| Compound | Case | Method | Remark | Peak restoring force on the SiCl$_2$ group [eV/Å] | Height gain of the SiCl$_2$ at peak restoring force [Å] | Angle between the SiCl$_2$ velocity and the surface normal at the moment of escape [degrees] | E$_∥$ of SiCl$_2$ as it clears the surface [eV] | Internal kinetic energy of SiCl$_2$ at the moment of escape [eV] | Slab kinetic energy as SiCl$_2$ clears the surface [eV] |
|---|---|---|---|---|---|---|---|---|---|
| rearranged form of amorphous SiO2 with free OH, then modified (added HCl: 4.1 per nm²) | recoil ejection of SiCl2 from the surface, kick along the outward normal to the group SiCl2 as a whole, which has 2 Si-O bonds to the surface and whose Si lies 1.29 Å below the highest atom, 1.45 nm² cell at 0 K, one trajectory after a recoil of 32.21 eV | r2SCAN molecular dynamics | a learned potential made the glass | 9.06 | 0.870 | 5 | 0.11 | 0.50 | 1.79 |